DFT results

GFN1-xTB (tight binding) predicts that Ga2AlAs3 (Imm2) (-2% biaxial strain in the (001) plane) has a strain-induced change in total energy of 5.134 meV per atom and an average in-plane stress (σ$_{xx}$ + σ$_{yy}$)/2 (tensile > 0) of -1.827 GPa.